Computed values

At the harmonic transition-state theory on RPBE//rev-vdW-DF2 level, the formation of Al(CH3)2* and Cl* from Al(CH3)2Cl* on the Al/Co-terminated CoAl(110) slab with Al preadsorbed at an areal density of 14.3 nm⁻² (cell cross-section 0.91 nm^2) (remark: an adsorbed state may be short-lived; further bonds break past the saddle) shows a log10(k_rev/s⁻¹) at 300 °C, per site at unit coverages of 10.5. At the PBEsol ΔSCF on r²SCAN+rVV10 geometries level, a C atom (bonded to O and Co, and to 2 Ru and Al of the surface; one of 2 alike) of intact adsorbed dicobalt hexacarbonyl tert-butylacetylene on clean (110)-oriented RuAl surface (1.00 nm⁻² coverage) (remark: not checked against measurements; partly dissociated, with a bond stretched by over 18%; at best metastable, as a reacted form is lower) shows a core-level C 1s binding-energy shift (relative to C bonded to O and Co in gaseous CCTBA, a mean over 6 such atoms, after adding the adsorbate-free surface's work function) of -2.89 eV. At the rev-vdW-DF2 level, TaI* dissociation to Ta* + I* on Si-precovered (15.7 nm⁻²) Si-terminated TaSi2(10-12) (cell cross-section 1.53 nm^2) (remark: this method missed its lab check on clean surfaces' barriers; the surface itself rearranges; counts from the reactant's rearranged layer; the top may be too high, as its layer is in a higher form than the reactant's; the layer is metastable) shows an ETS(covered) − ETS(clean), both relative to the gas phase of -0.96 eV. According to r²SCAN+rVV10 with PBEsol's Born charges and ε∞, rock-salt MgO:(Li,F) with 1 Li_Mg and 1 F_O in 16 formula units (lowest-energy arrangement found, stress-free relaxation, SG I4mm, pseudocubic axes chosen so a ≤ b ≤ c, single domain at 0 K with strain fixed) (remark: not checked against measurements; r2SCAN+rVV10 misses the rise in permittivity seen in real (Be,Mg)O films) has a dielectric constant along c between fields of ±1 MV/cm of 9.74, an induced polarization ΔPc (E ∥ c, 1 MV/cm) of 0.77 μC cm⁻² and a stored energy density U under an electric field of 1 MV/cm along c of 0.39 J/cm³. According to r²SCAN+rVV10, a free-standing (001) film of 6 cation layers cut from polar orthorhombic (Pca21) HfO2 (polar axis c, 1×2 cell, with 1 × (F⁻ added on the positive face and O replaced by F on the negative face) per 52 Å² cell) (remark: not checked against measurements) has an average M–F_2c bond length on the negative polar face of 2.15 angstrom and an average Bader charge of F bonded to 2 cations at the negative polar face of -0.77 e. At the r²SCAN with HSE06 band edges level, Cd replacing Al in ordered Sc0.125Al0.875N in Cm, No. 8 (ordered alloy, Wyckoff position 2a, coordinated by 4 N at an average distance of 1.91 Å) (remark: such peaks were too low in GaN; this method missed its lab check on levels) shows a luminescence band maximum for radiative capture of an electron by the defect with charge 0 of 3.68 eV. At the DD-r²SCAN level, a H interstitial defect complexed with a H interstitial defect in β-silicon nitride (net magnetization 1 μB (q = -1), 0 μB (q = -2), metastable geometry for q = -2) (remark: one charge is never the lowest (negative U); a lower electronic state was found; the pair isn't bound at some charges; such values missed their lab check) shows a Franck-Condon photoionization energy for electron release from charge -2 of 2.96 eV and a vertical emission energy for recombination of a valence band hole with the defect in charge state -2 of 3.99 eV. According to LAK on r²SCAN geometries, P-site-doped BP (F-43m) with 6.7×10²⁰ Se atoms per cm³ (1.56% of that sublattice) (neutral dopants in a periodic supercell, undoped r2SCAN lattice parameters, without SOC) (remark: not checked against measurements) has an EF − E_CBM of 0.181 eV.